First-principles data

r2SCAN predicts that Cd4Hg4SSeTe6 (Pmm2) has a formation energy referenced to the Pmm2 phases of Cd8SSeTe6 and Hg8SSeTe6 of 4.434 meV per atom.
AM05 predicts that Cd2Hg6SSeTe6 (Pm) (remark: doubtful: it includes the strain energy of another functional's geometry) has a formation energy referenced to the Pmm2 phases of Cd8SSeTe6 and Hg8SSeTe6 of 2.778 meV per atom.